Simulation summary

crystal	symmetry	case	theory	result
RuV15	Pm-3m	-	r2SCAN	a 5.956 Å
strontium zirconium selenide (SrZrSe3)	Pnma	bromine substituting for selenium (Br_Se) (next to 3 Zr), 1 in 24	r2SCAN	a 9.057 Å; lattice parameter b 3.984 Å; cell parameter along the c axis 14.55 Å; mean distance between the dopant and its 3 nearest neighbours 2.879 Å; relative change in mean atomic volume 0.032 %